HSE06 run on GeTeSe (#24) finished: calculated Eg (direct) = 1.45 eV
r2SCAN+D4 run on 2H-tungsten sulfoselenide finished: electron DOS mass = 1.79 m₀, smallest splitting between the lowest and next conduction bands near the conduction band minimum = 0.59 eV, electron effective mass in the lightest direction = 0.52 m₀, heaviest principal electron mass = 0.57 m₀, splitting between the lowest and next conduction bands at the conduction band minimum = 0.77 eV, DOS effective mass md* for holes = 0.76 m₀
r2SCAN run on LiSbO₃ (lithium antimonate) (#161) finished: maximum thickness-mode coupling k_t² for longitudinal bulk acoustic waves = 0.5 %, maximum longitudinal piezoelectric coefficient d33 = 1.4 pC/N, maximum longitudinal piezoelectric stress coefficient = 0.45 C/m2, highest e31,f of a substrate-clamped film = 0.62 C/m2, piezoelectric voltage coefficient g33 along the direction of its maximum = 12.8 mV m/N, max. harvester FoM e31,f²/ε = 2.6 GPa
r2SCAN run on ReO2 (P4/mmm) finished: ΔHf = -1.09 eV/atom [measured: ReO2 (phase not stated): formation enthalpy = -423 kJ/mol (298 K)]